Crystal	Space group	Theory	Density of states within about 0.4 eV of the Fermi level [states/eV per atom]	Energy relative to the P-6m2 order [meV/atom]
ZrHfSbAs	P3m1, #156	mBEEF	0.273	0.799